DFT results

When Cs2Ce2PuS6 (C2/m, #12) is calculated with r²SCAN+rVV10, the DOS(E_F) is 1.14 per eV per atom.

We ran r2SCAN meta-GGA on BaSrGa2Ge2 (P6_3/mmc, #194) and found that its bulk resistivity times mean free path along the axis where the product is largest is 26.3 ×10⁻¹⁶ Ω m².

When CrTi2F9 (C2) is calculated with r²SCAN+U, the magnetic polarization J is 0.066 T.

We ran r2SCAN meta-GGA on VMo14Cr (P4/mmm, #123) and found that its formation energy per atom is 0.0 eV atom⁻¹.